Calculated properties

Compound; Space group; Theory; Result
Cu4FeTiO6; Cm, No. 8; r²SCAN+U; "stabilisation energy of spiral magnetic order with respect to the lowest-energy collinear order 1.5 meV per magnetic atom; spin-spiral rotation angle per unit length 363 ° per nm; spin-spiral wavelength λ 10 Å; deviation from collinearity of the nearest mutually rotated spins in the spin spiral 72 °"
Zn2FeScO5; P63/mmc; r²SCAN+U; "stabilisation energy of spiral magnetic order with respect to the lowest-energy collinear order 14.9 meV per magnetic atom; spin-spiral rotation angle per unit length 735 ° per nm; spin-spiral wavelength λ 5 Å; deviation from collinearity of the nearest mutually rotated spins in the spin spiral 60 °"
NaFeGa4O8; P2/m, No. 10; r²SCAN+U; "stabilisation energy of spiral magnetic order with respect to the lowest-energy collinear order 8.8 meV per magnetic atom; spin-spiral rotation angle per unit length 432 ° per nm; spin-spiral wavelength λ 8 Å; deviation from collinearity of the nearest mutually rotated spins in the spin spiral 49 °"
Co5Ga6; Immm, No. 71; DFT (r2SCAN); "stabilisation energy of spiral magnetic order with respect to the lowest-energy collinear order 0.0 meV per magnetic atom; deviation from collinearity of the nearest mutually rotated spins in the spin spiral 0.00 °; spin-spiral rotation angle per unit length 0 ° per nm"
DyMo2Fe10; Immm, No. 71; DFT (r2SCAN); "stabilisation energy of spiral magnetic order with respect to the lowest-energy collinear order 0.0 meV per magnetic atom; deviation from collinearity of the nearest mutually rotated spins in the spin spiral 0.00 °; spin-spiral rotation angle per unit length 0 ° per nm"
FeMoF6; R-3, No. 148; r²SCAN+U; "stabilisation energy of spiral magnetic order with respect to the lowest-energy collinear order 0.0 meV per magnetic atom; portion of the energy cost of twisting the magnetic order offset by frustrated couplings 15 %; deviation from collinearity of the nearest mutually rotated spins in the spin spiral 0.00 °; spin-spiral rotation angle per unit length 0 ° per nm"
Rb3Cu2Cl9; R-3c, No. 167; DFT (r2SCAN); "stabilisation energy of spiral magnetic order with respect to the lowest-energy collinear order 1.1 meV per magnetic atom; spin-spiral rotation angle per unit length 251 ° per nm; spin-spiral wavelength λ 14 Å; deviation from collinearity of the nearest mutually rotated spins in the spin spiral 44 °"
Nb4VO12; P1; r²SCAN+U; "stabilisation energy of spiral magnetic order with respect to the lowest-energy collinear order 0.0 meV per magnetic atom; deviation from collinearity of the nearest mutually rotated spins in the spin spiral 0.00 °; spin-spiral rotation angle per unit length 0 ° per nm"
Rb2CuPd2S4; Pm, No. 6; r²SCAN+rVV10; "stabilisation energy of spiral magnetic order with respect to the lowest-energy collinear order 0.9 meV per magnetic atom; spin-spiral rotation angle per unit length 236 ° per nm; spin-spiral wavelength λ 15 Å; deviation from collinearity of the nearest mutually rotated spins in the spin spiral 68 °"
Mg4VO5; R-3m, No. 166; DFT (r2SCAN); "stabilisation energy of spiral magnetic order with respect to the lowest-energy collinear order 3.0 meV per magnetic atom; spin-spiral rotation angle per unit length 404 ° per nm; spin-spiral wavelength λ 9 Å; deviation from collinearity of the nearest mutually rotated spins in the spin spiral 60 °"
Fe14CoGe; Cmmm; DFT (r2SCAN); "stabilisation energy of spiral magnetic order with respect to the lowest-energy collinear order 0.0 meV per magnetic atom; portion of the energy cost of twisting the magnetic order offset by frustrated couplings 30 %; deviation from collinearity of the nearest mutually rotated spins in the spin spiral 0.00 °; spin-spiral rotation angle per unit length 0 ° per nm"
Mn4CoGa3; Im-3m; DFT (r2SCAN); "stabilisation energy of spiral magnetic order with respect to the lowest-energy collinear order 0.0 meV per magnetic atom; spin-spiral rotation angle per unit length 0 ° per nm; deviation from collinearity of the nearest mutually rotated spins in the spin spiral 0.00 °; portion of the energy cost of twisting the magnetic order offset by frustrated couplings 45 %"
Heusler Pd2MnAl; -; DFT (r2SCAN); "stabilisation energy of spiral magnetic order with respect to the lowest-energy collinear order 0.0 meV per magnetic atom; spin-spiral rotation angle per unit length 0 ° per nm; deviation from collinearity of the nearest mutually rotated spins in the spin spiral 0.00 °"
GaMoO4; I41md; r²SCAN+U; "stabilisation energy of spiral magnetic order with respect to the lowest-energy collinear order 0.0 meV per magnetic atom; portion of the energy cost of twisting the magnetic order offset by frustrated couplings 60 %; deviation from collinearity of the nearest mutually rotated spins in the spin spiral 0.00 °; spin-spiral rotation angle per unit length 0 ° per nm"
ZnNiFeGaO5; P3m1, No. 156; r²SCAN+U; "stabilisation energy of spiral magnetic order with respect to the lowest-energy collinear order 0.0 meV per magnetic atom; deviation from collinearity of the nearest mutually rotated spins in the spin spiral 0.00 °; spin-spiral rotation angle per unit length 0 ° per nm"
K2MnH4; Pnma, No. 62; DFT (r2SCAN); "stabilisation energy of spiral magnetic order with respect to the lowest-energy collinear order 0.0 meV per magnetic atom; spin-spiral rotation angle per unit length 0 ° per nm; deviation from collinearity of the nearest mutually rotated spins in the spin spiral 0.00 °; portion of the energy cost of twisting the magnetic order offset by frustrated couplings 35 %"
K3CrH7; Fmm2; DFT (r2SCAN); "stabilisation energy of spiral magnetic order with respect to the lowest-energy collinear order 0.0 meV per magnetic atom; deviation from collinearity of the nearest mutually rotated spins in the spin spiral 0.00 °; spin-spiral rotation angle per unit length 0 ° per nm"
Cd2NiO3; P-3m1, No. 164; r²SCAN+U; "stabilisation energy of spiral magnetic order with respect to the lowest-energy collinear order 0.6 meV per magnetic atom; spin-spiral rotation angle per unit length 287 ° per nm; spin-spiral wavelength λ 13 Å; deviation from collinearity of the nearest mutually rotated spins in the spin spiral 88 °"
MnCoB2; Pmc21, No. 26; DFT (r2SCAN); "stabilisation energy of spiral magnetic order with respect to the lowest-energy collinear order 0.0 meV per magnetic atom; portion of the energy cost of twisting the magnetic order offset by frustrated couplings 10 %; deviation from collinearity of the nearest mutually rotated spins in the spin spiral 0.00 °; spin-spiral rotation angle per unit length 0 ° per nm"
Cs2BiCu3F11; Cm, No. 8; r²SCAN+U; "stabilisation energy of spiral magnetic order with respect to the lowest-energy collinear order 1.0 meV per magnetic atom; deviation from collinearity of the nearest mutually rotated spins in the spin spiral 77 °"